Simulation summary

| formula | system | theory | remark | result |
|---|---|---|---|---|
| bilayer of α-In2Se3 (fourfold side down) in AbBcA AcCbA stacking | sites lettered from the bottom, anions in capitals | optB86b-vdW | not checked against measurements; rough, as the gap is nearly or fully closed; a layer's own planes slip at some shifts, so it may keep its form only by symmetry | electrostatic potential of the top vacuum region relative to the bottom one -1885.9 mV |
| a parallel bilayer of MgCl2 on H-MoTe2 in AbA AbC stacking | sites lettered from the bottom, anions in capitals, strained to a common lattice | HSE06-D3(BJ) on r2SCAN+rVV10 geometries | not checked against measurements | electrostatic potential of the top vacuum region relative to the bottom one 81.3 mV |
| α-In2Se3-structured bilayer Ga2Se3 with cation coordination 4-6-6-4 and site sequence AbBcA BaCcB from bottom to top | sites lettered from the bottom, anions in capitals | optB86b-vdW | not checked against measurements | electrostatic potential of the top vacuum region relative to the bottom one 52.0 mV; interlayer shear mode (SM) frequency for rigid layers 13.2 cm^-1; interlayer breathing mode of rigid layers 22.8 cm^-1; mean on-site electrostatic potential of the top layer with respect to that of the bottom layer 49.5 mV |
| 5-layer stack of WSe2 in AbA BaB CbC BcB CbC stacking | sites lettered from the bottom, anions in capitals | HSE06-D3(BJ) on r2SCAN+rVV10 geometries | not checked against measurements | electrostatic potential of the top vacuum region relative to the bottom one 45.5 mV; 2D polarization P_z (+z upward, normal to the layers) 0.403 pC/m |
| AbC BcA-stacked parallel HfS2-on-ZrS2 heterobilayer | sites lettered from the bottom, anions in capitals, strained to a common lattice | rev-vdW-DF2 | not checked against measurements | electrostatic potential of the top vacuum region relative to the bottom one 16.8 mV; interlayer shear mode (SM) frequency for rigid layers 10.9 cm^-1; interlayer breathing mode of rigid layers 34.7 cm^-1 |
| parallel bilayer of HfS2 on GaS midway between AbbA BcA and AbbA CaB stacking | sites lettered from the bottom, anions in capitals, strained to a common lattice | HSE06-D3(BJ) on r2SCAN+rVV10 geometries | not checked against measurements | electrostatic potential of the top vacuum region relative to the bottom one -3.9 mV |
| bilayer of WSSe (S-W-Se from the bottom) on MoSe2 in AbA AcA stacking | sites lettered from the bottom, anions in capitals, strained to a common lattice | optB86b-vdW | not checked against measurements | electrostatic potential of the top vacuum region relative to the bottom one 683.4 mV |
| parallel bilayer of GaSe-type AlS on H-MoTe2 in AbA AbbA stacking | sites lettered from the bottom, anions in capitals, strained to a common lattice | optB86b-vdW | not checked against measurements | electrostatic potential of the top vacuum region relative to the bottom one 25.7 mV |
| bilayer of H-WSTe (S-W-Te from the bottom) on MoSe2 in AbA AcA stacking | sites lettered from the bottom, anions in capitals, strained to a common lattice | optB86b-vdW | not checked against measurements | electrostatic potential of the top vacuum region relative to the bottom one 1377.3 mV |
| bilayer of α-In2Se3-type In2S3 (fourfold side down) in AbBcA BcCaB stacking | sites lettered from the bottom, anions in capitals | rev-vdW-DF2 | not checked against measurements; rough, as the gap is nearly or fully closed; a layer's own planes slip at some shifts, so it may keep its form only by symmetry | electrostatic potential of the top vacuum region relative to the bottom one -2562.0 mV; interlayer shear mode (SM) frequency for rigid layers 16.1 cm^-1; interlayer breathing mode of rigid layers 24.8 cm^-1 |
| antiparallel bilayer of boron phosphide on MoS2 midway between AbA Ba and AbA Cb stacking | sites lettered from the bottom, anions in capitals, strained to a common lattice | optB86b-vdW | not checked against measurements | electrostatic potential of the top vacuum region relative to the bottom one 212.6 mV |
| a parallel bilayer of PtSe2 on SnS2 midway between AbC AbC and AbC BcA stacking | sites lettered from the bottom, anions in capitals, strained to a common lattice | rev-vdW-DF2 | not checked against measurements | electrostatic potential of the top vacuum region relative to the bottom one 34.5 mV |
| vdW heterojunction of 1L CdBr2 on 1L InSe with antiparallel AbbA-AcB stacking order | sites lettered from the bottom, anions in capitals, strained to a common lattice | rev-vdW-DF2 | not checked against measurements | electrostatic potential of the top vacuum region relative to the bottom one 20.6 mV |
| parallel-stacked PtSe2 (top)/GaSe (bottom) bilayer in the AbbA BcA configuration | sites lettered from the bottom, anions in capitals, strained to a common lattice | rev-vdW-DF2 | not checked against measurements | electrostatic potential of the top vacuum region relative to the bottom one -245.8 mV; interlayer shear mode (SM) frequency for rigid layers 14.9 cm^-1; interlayer breathing mode of rigid layers 24.1 cm^-1 |
| antiparallel bilayer of CdI2-type ZnCl2 on H-MoTe2 midway between AbA BaC and AbA CbA stacking | sites lettered from the bottom, anions in capitals, strained to a common lattice | rev-vdW-DF2 | not checked against measurements | electrostatic potential of the top vacuum region relative to the bottom one 116.0 mV |
| vdW heterojunction of 1L SnS2 on 1L GaSe with antiparallel AbbA-BaC stacking order | sites lettered from the bottom, anions in capitals, strained to a common lattice | optB86b-vdW | not checked against measurements | electrostatic potential of the top vacuum region relative to the bottom one -131.1 mV; interlayer shear mode (SM) frequency for rigid layers 16.0 cm^-1; interlayer breathing mode of rigid layers 29.8 cm^-1 |